Task: estimate the r²SCAN result for CrFeP in Pnma.
Answer: percent change in lattice parameter a per 1% change in volume 0.40, relative change in lattice constant b (%) for a volume expansion of 1% 0.31 and per cent change in c-axis length for a unit-cell volume change of 1 per cent 0.29